DFT results

| Compound | Space group | System | Theory | Vacuum work function [eV] |
|---|---|---|---|---|
| Ti3Zn2Ga | Cmmm | (100) face, 7.9 Å film | r²SCAN+SOC | 4.09 |